Calculated properties

According to r²SCAN, ordered Hf0.5Ti0.5Si2 (C2/m) has a mean distance from the Hf site to its 14 nearest neighbours of 2.915 Å.
According to PET-OMat-S+D3(BJ) (machine-learned potential), Ag2GaAlS4 (silver gallium aluminum sulfide) (I-4) has an elastic constant C44 of 20.19 GPa, a Poisson's ratio (Hill average) of 0.388, a longitudinal speed of sound in a polycrystal of 4.597 km/s, a transverse speed of sound in a polycrystal of 1.967 km/s and an elastic Debye temperature of 239.9 K.
At the LDA level, PtNiCuRu intermetallic (Pmmm) shows a volume of 12.4 Å³ per atom.
At the HSE06 level, AuIn3As2Te2 (P-4m2) (at 2 GPa) shows a calculated band gap of 0.00 eV.
According to PBEsol, L12 PtCu3 (under uniaxial strain of +3% in the [110] direction) has a lowest optical phonon at the zone centre (negative if imaginary) of 133.0 cm⁻¹.
At the MVS level, LiBa2CuP2 (lithium barium copper phosphide) (P-6m2) shows an electron effective mass of 0.55 electron masses.
At the r2SCAN+D3(BJ)-ATM level, KYO2 (P63/mmc) shows a lowest optical phonon at the zone centre (negative if imaginary) of 55.04 cm⁻¹, a mean electronic relative permittivity of 3.349, a long-wavelength refractive index (mean over directions) of 1.830 and a birefringence (extraordinary less ordinary index) of -0.133.
According to rev-vdW-DF2, Ga3AlAs2Sb2 (Pmm2) (+0.8% biaxial strain in the (100) plane) (remark: doubtful: the cell isn't fully relaxed) has a calculated band gap of 0.00 eV.
According to r²SCAN, Ta5Pt intermetallic (C2/m) (remark: without LO-TO splitting) has a highest zone-center phonon of 188 cm⁻¹.
At the rMS-RPBEl level, SrPt3Zn2 intermetallic (P6/mmm) shows a density of states within about 0.2 eV of the Fermi level of 0.354 states/eV per atom.
According to PBEsol, Pt2Cu3Al3 (P-62m) (remark: without LO-TO splitting) has a highest zone-center phonon of 395 cm⁻¹.
At the PBEsol level, ordered ZnS0.125Se0.875 (P3m1) (remark: without LO-TO splitting) shows a highest zone-center phonon of 319 cm⁻¹.